Simulation summary

formula	system	method	remark	binding energy Eb of the carbon 1s level with respect to the vacuum level of the surface without adsorbates (calibrated to one measured line) [eV]
α-quartz SiO2(0001) with 9.7 geminal silanols per nm²	C atom (bonded to 3 H and C; one of 3 alike) of intact adsorbed AlEt3, coverage 0.70 per nm²	r2SCAN ΔSCF on r2SCAN+rVV10 geometries	its lab check passed, but had no case like this	289.46
hydroxylated monoclinic HfO2(-111), with 2.3 terminal OH and 2.3 bridging OH per nm²	C atom (bonded to 3 H and C) of intact adsorbed acetic acid, coverage 0.76 per nm²	PBEsol ΔSCF on r2SCAN+rVV10 geometries	its lab check passed, but had no case like this; at best metastable, as a reacted form is lower	290.70